Simulation summary

MgBr2, sheet by PW91 → conduction band minimum below the vacuum level 2.7 eV
BiSbTe3, freestanding sheet, +3% in-plane biaxial strain by rSCAN → conduction band minimum below the vacuum level 4.8 eV
HfPtS2Se2, freestanding sheet by r2SCAN (remark: doubtful) → conduction band minimum below the vacuum level 5.2 eV
MoTe2, freestanding sheet by PBE → conduction band minimum below the vacuum level 3.8 eV
Ge2PBr, sheet, +1.2% biaxial strain in its plane by r2SCAN → conduction band minimum below the vacuum level 4.5 eV
CdSn5O6, freestanding sheet, same cell size and shape as MgSn5O6 by PBEsol (remark: doubtful) → conduction band minimum below the vacuum level 3.5 eV
GaTe, sheet, +4% uniaxial strain in its plane, at right angles to a shortest lattice vector, other dimensions held by PBEsol+D3 → conduction band minimum below the vacuum level 3.6 eV
AlBAs2, freestanding sheet by PBEsol → conduction band minimum below the vacuum level 3.7 eV